Simulation summary

crystal  space group  case  theory  remark  maximum zone-center phonon frequency (no LO-TO splitting) [cm⁻¹]
MoSi2-type Hf2Cu  I4/mmm  -1.6% biaxial strain in the (001) plane  PBEsol  without LO-TO splitting  162